* rhombohedral LaAlO3, H–Si complex (H_i–Si_Al): hybrid DFT (HSE06) (remark: shallow levels aren't counted) lowest charge at which the defect is stable 0 e